Computed values

Formula & Symmetry & Functional & CIELAB lightness L* & Color coordinate a* & CIELAB b* (+ yellow, − blue) & C*$_{ab}$ \\
\hline
LaY2Ni & P4/mmm & r²SCAN & 82 & -3 & 5 & 6 \\
tetragonal MgHf$_{2}$Zn$_{2}$ & P4/mbm, tetragonal & r²SCAN & 81 & -1 & 5 & 5 \\
tetragonal YIn$_{2}$Sn & I$\bar{4}$m2, tetragonal & r²SCAN & 88 & -2 & 1 & 2 \\
cubic ScAuZnIn & F$\bar{4}$3m, cubic & r²SCAN & 81 & -1 & 3 & 4 \\
tetragonal LiHfAu & P4/nmm, tetragonal & r²SCAN & 77 & 1 & -7 & 7 \\
tetragonal La$_{2}$Pt$_{4}$AgP$_{3}$ & P$\bar{4}$m2, tetragonal & r²SCAN & 72 & 0.00 & -2 & 2 \\
tetragonal La$_{3}$Rh$_{2}$(CN)$_{2}$N & I4/mmm, tetragonal & r²SCAN & 64 & -2 & -5 & 5 \\
Sc4GeSbTe2 & P2/m & r²SCAN & 69 & 3 & 4 & 5 \\
trigonal La$_{3}$Ni$_{2}$Rh$_{2}$As$_{4}$ & P$\bar{3}$m1, trigonal & r²SCAN & 72 & 0.00 & 4 & 4 \\
tetragonal BaSrGa$_{2}$Al$_{2}$ & P4mm, tetragonal & r²SCAN & 81 & -3 & 4 & 5 \\
hexagonal Zr$_{2}$Zn$_{2}$InGa & P$\bar{6}$m2, hexagonal & r²SCAN & 74 & 3 & 3 & 4 \\
rhombohedral La$_{3}$Ni$_{2}$Rh$_{6}$Pt & R$\bar{3}$m, rhombohedral & r²SCAN & 82 & 3 & 4 & 5 \\
tetragonal HfTi$_{2}$Ru & P4/mmm, tetragonal & r²SCAN & 79 & 1 & -1 & 2 \\
tetragonal SrPd$_{2}$Zn$_{9}$ & I4$_{1}$/amd, tetragonal & r²SCAN & 87 & 1 & 8 & 8 \\
KHf2S4 & P2/m & r²SCAN+rVV10 & 48 & 2 & -20 & 20 \\
tetragonal Mg$_{2}$RhPd$_{2}$Zn$_{5}$ & P4/mbm, tetragonal & r²SCAN & 80 & -2 & 1 & 2 \\